Within a collision-limit estimate on ωB97M-V//PBE0-D3(BJ), the gas-phase reaction AlCl3(NH3) → AlCl3 + NH3 (remark: not checked against measurements) is found to have an upper-bound log10 k(p→∞) at 200 °C, with k in s⁻¹ of 0.2, an upper-bound log10 k(p→∞) at 300 °C, with k in s⁻¹ of 3.2 and an upper-bound log10 k(p→∞) at 400 °C, with k in s⁻¹ of 5.2.
Within ωB97M-V/SMD//B3LYP-D4 with no outer waters, the aqueous conversion of [Ga(H2NSO3)(H2O)5]²⁺ (octahedral, singlet, ligand bound by 1 sulfuryl O) to [Ga(H2NSO3)(H2O)5]²⁺ (octahedral, singlet, ligand bound by 1 amide N) (ligand, in any protonation state: sulfamate) (remark: not checked against measurements) is found to have a ΔG°(25 °C) of 7.9 kJ/mol.
Within LAK on r2SCAN geometries, a Zn atom (bonded to 4 O; 3.32 Å from the defect) at an O vacancy (charge 0; the missing O was bonded to 1 In and 2 Ga; nearest metals Ga at 1.5 Å, Ga at 1.6 Å, In at 2.7 Å, Zn at 3.3 Å and In at 3.5 Å) in amorphous InGaZnO_x (In/Ga/Zn molar ratio 1/3/2) (remark: such values missed their lab check; a learned potential made the glass) is found to have a QCC C_Q for Zn-67 of 12.3 MHz.
Within ωB97M-V/SMD//B3LYP-D4, the aqueous cleavage of the Al-O bond of Al(OH)2(H2O)-OSi(OH)3 (a cluster model of a silicate of Al) by acetic acid (3 additional explicit waters, etchant concentration 1 mol/L, via initial coordination of the entering group to the metal) (remark: this method missed its lab check; the metal has fewer neighbors than in many solids, so may react far more easily than its film; the metal may hold too few waters; ωB97M-V's barriers on metals are below measured ones; forms with a further bridge, which can be much lower, were left out) is found to have a gas-phase electronic contribution to ΔG‡ at 25 °C of 47.6 kJ/mol, a continuum solvation contribution to the Gibbs energy of activation at 25 °C of -1.2 kJ/mol, a ΔZPE‡ at 25 °C of -4.7 kJ/mol, a ΔH_therm contribution to ΔG‡(25 °C) of -2.7 kJ/mol and an entropy correction (-TΔS) to the Gibbs activation energy at 25 °C of 4.2 kJ/mol.